DFT results

## BaRhAsO6 (P312)
r2SCAN results
high-frequency edge of the phonon DOS: 713 cm^-1
highest zone-centre LO frequency: 702 cm^-1
DOS-weighted average phonon frequency ωav: 375 cm^-1
Debye temperature θD from the average phonon frequency: 720 K
largest frequency gap in the phonon band structure: 37 cm^-1
ZPVE: 69.8 meV/atom

## bismuth tellurium iodide (BiTeI) (P3m1)
r2SCAN+rVV10 results
high-frequency edge of the phonon DOS: 157 cm^-1
highest zone-centre LO frequency: 156 cm^-1
DOS-weighted average phonon frequency ωav: 80 cm^-1
Debye temperature θD from the average phonon frequency: 154 K
largest frequency gap in the phonon band structure: 0 cm^-1
ZPVE: 14.9 meV/atom

## palladium(II) selenite (PdSeO3) (C2/m), 600 K
r2SCAN+rVV10 results
ω at 50% κph accumulation: 51 cm^-1
ω at 90% κph accumulation: 237 cm^-1

## Ba4ZrTi3O12 (R-3m), electrons
HSE06 with spin–orbit coupling results
maximum S²σ/τ at 300 K for abs(S) ≥ 100 μV/K: 3.3 ×10¹⁰ W/(m K² s)
maximum S²σ/τ at 600 K for abs(S) ≥ 100 μV/K: 11 ×10¹⁰ W/(m K² s)